First-principles data

| crystal | symmetry | case | functional | remark | result |
|---|---|---|---|---|---|
| MgSe4Zn3 | P-43m, cubic | substitutional aluminum on the zinc site, alloy with ordered site occupancies | HSE06 hybrid DFT | this method missed its lab check | highest thermodynamically stable charge state 1 e; lower limit of the stable charge states 0.00 e |
| c-indium(III) oxide | - | substitutional aluminum on the indium site, Wyckoff 8a site, 6-fold coordinated by O, mean neighbour distance 2.18 Å | r²SCAN with HSE06 band edges | a further charge may be stable | highest thermodynamically stable charge state 1 e |
| Al7N8Sc | Cm, monoclinic | substitutional bismuth on the scandium site, alloy with ordered site occupancies | DD-RSH-CAM | - | highest thermodynamically stable charge state 2 e; lower limit of the stable charge states -2 e |
| arsenic selenide (As2Se3) | C2/m, monoclinic | substitutional niobium on the arsenic site, 4i lattice site, nearest-neighbour shell of 6 Se atoms, mean separation 2.68 Å | HSE06 hybrid DFT | this method missed its lab check | highest thermodynamically stable charge state 2 e |
| zincblende zinc sulphide | - | substitutional iodine on the sulfur site | HSE06 hybrid DFT | this method missed its lab check | highest thermodynamically stable charge state 1 e; lower limit of the stable charge states 0.00 e |
| tetragonal perovskite BTO | - | substitutional erbium on the barium site | r²SCAN with HSE06 band edges | the perfect host is probably unstable at 0 K; a further charge may be stable; this method missed its lab check | highest thermodynamically stable charge state 1 e; lower limit of the stable charge states 0.00 e |
| La on Mo's site in free-standing monolayer 2H-MoTe2 | - | - | dielectric-dependent range-separated hybrid r²SCAN | a charge is only barely stable | q_max (stable charge states) 1 e; lower limit of the stable charge-state range -2 e |
| AlAs8Ga7 | F-43m, cubic | substitutional lead on the aluminum site, alloy with ordered site occupancies | DD-RSH-CAM | this method missed its lab check | highest thermodynamically stable charge state 1 e; lower limit of the stable charge states 0.00 e |